Simulation summary

Compound & Symmetry & Functional & Theoretical electronic band gap [eV] \\
\hline
NiPt3 & No. 25 & HSE06 & 0.00 \\
VRuP & No. 189 & HSE06 & 0.00 \\
Ti4NbNi & P4/mmm & r2SCAN & 0.00 \\
C4H2Cl2N2 & No. 14 & HSE06 & 4.89 \\
Li3MnTi2S6 & No. 12 & HSE06 & 1.11 \\
Hf2ZrTiN4 & P2/m & HSE06 & 0.00 \\
laitakarite (Bi4Se2S) & - & HSE06 & 0.00 \\
SrRhOsO6 & No. 149 & HSE06 & 1.07 \\
Zn2Sn2As3N & No. 5 & HSE06 & 0.28 \\
V(SeO3)2 & P21/c & HSE06 & 2.33 \\
BaZnWF7 & No. 14 & HSE06 & 3.24 \\
C14H10BrN3O3 & No. 1 & HSE06 & 3.05 \\
Ca2SeS & No. 123 & HSE06 & 3.18 \\
Nb2NiTe6 & No. 12 & r2SCAN+rVV10 & 0.00 \\
Rb3BP2 & No. 15 & HSE06 & 2.43 \\
Na2Ca3Al2F14 & No. 199 & HSE06 & 9.60 \\
Gd7CoI12 & No. 1 & HSE06 & 0.48 \\
RbI2 & No. 139 & HSE06 & 2.04 \\
AgCrHfS4 & P2 & HSE06 & 1.92 \\
K2Be3Mn2F12 & No. 198 & HSE06 & 5.77 \\
KNa2GdI6 & No. 5 & HSE06 & 4.14 \\
SnSbP2 & No. 166 & r2SCAN & 0.00 \\
Au2Zn8In & No. 12 & r2SCAN & 0.00 \\
CrPN3 & No. 38 & r2SCAN & 0.00 \\